Calculated properties

Crystal  Space group  Case  Theory  Remark  Result
aqueous-phase conversion of [CrF2(H2O)4]⁺ to [CrF2(OH)(H2O)3] with release of H⁺  -  -  PBE0-D3(BJ)/SMD//B3LYP-D4 with no outer waters and a literature proton hydration energy  the same calculation in ωB97M-V/SMD missed its lab check; the method's mean absolute error on like measurements is 4.1 log units  pKa at 25 °C 5.8
gas-phase dissociation ScH2(NH2)⁺ (rearranged) → ScH2⁺ + NH2  -  -  ωB97M-V//ωB97X-D3(BJ)  not checked against measurements; a ground state's spin is unsure  dissociation energy at 0 K 4.17 eV
Cu  Fm-3m  N trapped at a vacancy, vacancies in equilibrium, under 1 bar of N2, if no compound forms  RPBE on rescaled r2SCAN geometries  not checked against measurements  log10 of the solubility in N atoms per host atom (100 °C) -44.2; log10 of the solubility in N atoms per host atom (400 °C) -26.1; log10 of the solubility in N atoms per host atom (800 °C) -17.6
amorphous In-Ga mixed oxide with a molar In-to-Ga ratio of 1:2  -  O atom (neighbours Ga at 1.89 Å (which has 5 O), Ga at 1.93 Å (5 O), In at 2.05 Å (4 O); 3.0 Å from the defect) at an O vacancy holding two H (charge 0; as two H on metals; the missing O was bonded to 1 In and 2 Ga; nearest metals Ga at 1.9 Å, In at 2.4 Å, In at 3.1 Å, Ga at 3.3 Å and Ga at 3.4 Å)  HSE06 ΔSCF on r2SCAN geometries  not checked against measurements; a learned potential made the glass; includes a lasting rearrangement of the glass  core-level O 1s binding-energy shift (relative to its element's mean in the defect-free film) -0.72 eV
amorphous ZrF4 model  -  reaction Zr(CH3)2* + F* + CH4(g) → Zr(CH3)3* + HF(g) at a top Zr atom (originally bonded to 6 F), 1.39 nm² cell  r2SCAN+rVV10  not checked against measurements; one site of one small amorphous model  reaction energy of the ligand's uptake 2.98 eV
the gas-phase reaction GeH3(iPr) → GeH2 + C3H8  -  -  ωB97M-V//PBE0-D3(BJ)  not checked against measurements  reaction enthalpy at 298 K 124.3 kJ/mol; Gibbs energy of reaction at 298 K and 1 bar 80 kJ/mol; Gibbs energy of reaction at 500 K and 1 bar 49 kJ/mol; Gibbs energy of reaction at 700 K and 1 bar 20 kJ/mol
Pt  Fm-3m  Pd_Pt at the (111) intrinsic stacking fault  r²SCAN  not checked against measurements  segregation energy (on the site nearest the fault plane, negative if bound) -0.008 eV; segregation energy (on the lowest site near the fault, negative if bound) -0.017 eV
one S atom replacing one Si atom 4.6 Å under the Si-terminated (111) face of NiSi2  -  -  r2SCAN+rVV10 on rescaled rev-vdW-DF2 geometries  the same calculation in rev-vdW-DF2 missed its lab check on pure metals  substitution energy (S taken from gaseous H2S minus H2, Si returned to solid Si) 1.57 eV
ZrCuGa  P63/mmc  r2SCAN structure  r²SCAN  the lattice has imaginary phonons at 295 K in one or more functionals  product ρλ of resistivity and mean free path (constant mean free path, along a) 12.0 ×10⁻¹⁶ Ω m²; product ρλ of resistivity and mean free path (constant mean free path, along c) 8.89 ×10⁻¹⁶ Ω m²; product ρλ of resistivity and mean free path (constant mean free path, from the conductivity's mean over directions) 10.7 ×10⁻¹⁶ Ω m²
w-AlN(0001) capacitor (Pd(110) electrodes, shorted, V = 0)  -  8 cation planes thick, fcc Pd strained to fit the film, abrupt single-domain model  RPBE on r2SCAN+rVV10 geometries  the same calculation in r2SCAN+rVV10 missed its lab check; includes any change in the interface's bonding  change in the electron barrier on polarization switching (pointing away from the electrode minus toward it) 0.82 eV
aqueous cleavage of the Si-Si bond of SiH(OSiH3)(SiH3)-SiH3 (a cluster model of silicon's native oxide) by F⁻  -  3 further explicit waters, etchant at 1 mol/L, associative path  ωB97M-V/C-PCM//B3LYP-D4  this method missed its lab check  Gibbs energy of the reactant complex relative to the separated reactants (25 °C) 23.9 kJ/mol; Gibbs energy of the first intermediate relative to the separated reactants (adduct, 25 °C) 25.7 kJ/mol; Gibbs energy of the second intermediate relative to the separated reactants (with the bond broken and a new group on the center, 25 °C) 47.0 kJ/mol; Gibbs energy of the third intermediate relative to the separated reactants (with the bond broken and a new group on the center, 25 °C) 54.6 kJ/mol; Gibbs energy of the fourth transition state relative to the separated reactants (H transfer, 25 °C) 56.6 kJ/mol; Gibbs energy of the product complex relative to the separated reactants (25 °C) -77.9 kJ/mol
amorphous InGaZnO4 generated with a cooling rate of 3 K/ps  -  H atom (of a hydroxyl; nearest O at 0.975 and 1.89 Å; its O has In at 2.18 Å (which has 5 O), In at 2.26 Å (4 O)) at interstitial H (charge -1; as a hydroxyl; nearest metals Ga at 2.4 Å, In at 2.5 Å, Zn at 2.6 Å, In at 2.6 Å and Ga at 3.5 Å)  r²SCAN  such values missed their lab check, which had only other elements; a learned potential made the glass; metals trap two of the electrons, and in HSE06 such forms are almost never as stable as charge +1; includes a lasting rearrangement of the glass  quadrupole coupling C_Q of ²H 0.261 MHz; field-gradient asymmetry η 0.09